First-principles data

the cleavage of the Si-H bond in SiHF2-H by aqueous F⁻ (3 additional explicit water molecules, 1 M etchant, associative mechanism) was studied in DLPNO-CCSD(T)/CBS//B3LYP-D4 plus ωB97M-V/SMD solvation (remark: this method missed its lab check), where its Gibbs energy barrier at 25 °C (largest rise from the reactants or any minimum reached first) equals 106.8 kJ/mol and its log10 of the Eyring rate per bond in s⁻¹ (25 °C, 1 mol/L of etchant) equals -5.9.